We ran r2SCAN+rVV10 on monoclinic Y2MgTe4 (C2/m, #12) and found that its electron mass (along b) is 0.38 m_e, its electron mass (at 4° from c) is 0.43 m_e and its electron mass (at 4° from the normal to the bc plane) is 2.1 m_e.
We ran r2SCAN+rVV10 on rhombohedral BiSb2Te4 (R-3m, #166) and found that its energy of formation is -0.10 eV/atom.
When tetragonal PdAg5Au4 (P4/mmm, #123) is calculated with r2SCAN, the mean Bader charge (Pd) is -0.16 e, the mean Bader charge (Ag) is 0.20 e and the mean Bader charge (Au) is -0.21 e.
When monoclinic CoRhSb6 (C2/m, #12) is calculated with r2SCAN, the calculated least direct gap is 0.07 eV and the calculated band gap with spin-orbit coupling is 0.05 eV.
We ran r2SCAN on hollandite-type BaRu6O12 (remark: metallic, and in good metals electrons carry most of the heat) and found that its bulk over shear modulus is 2.91, its longitudinal sound speed is 5.71 km/s, its transverse sound speed is 2.77 km/s, its mean sound speed is 3.12 km/s, its Debye temperature is 403 K and its minimum lattice thermal conductivity is 1.2 W/(m K).
When triclinic C12H13N5O2 (P-1, #2) is calculated with r2SCAN+rVV10, the electrons per atom (filled shells, C 2p) is 2.6, the band centre from the valence band top (filled shells, C 2p) is -5.43 eV, the electrons per atom (filled shells, H 1s) is 0.6, the band centre from the valence band top (filled shells, H 1s) is -6.02 eV, the electrons per atom (filled shells, O 2p) is 4.3 and the band centre from the valence band top (filled shells, O 2p) is -4.55 eV.
When monoclinic TlMnFe2Br8 (Cm, #8) is calculated with r2SCAN+U+rVV10, the magnetisation is 0.13 T.
We ran r2SCAN on monoclinic La8Ru3Rh (Cm, #8) and found that its resistivity times mean free path along worst axis is 54.3 ×10⁻¹⁶ Ω m².
When SrAg2TeO6 (P21/c) is calculated with r2SCAN, the distance to the next valence band of its spin is 0.00 eV.
We ran r2SCAN on orthorhombic Mg2Pd2Au (Cmc2_1, #36) and found that its states at Fermi level with spin-orbit coupling is 0.26 per eV per atom.
We ran r2SCAN + spin-orbit coupling on orthorhombic NbFeRhPt (Pmmm, #47) and found that its magnetic anisotropy constant is 2.08 MJ/m³, its magnetic anisotropy energy is 0.75 meV per magnetic atom, its magnetic anisotropy field is 14 T, its magnetic hardness parameter is 4.26, its bound on the energy product is 29 kJ/m³ and its spin magnetisation is 0.38 T.
When VNi14Ge (P4/mmm) is calculated with r2SCAN, the net moment is 0.39 μB/atom.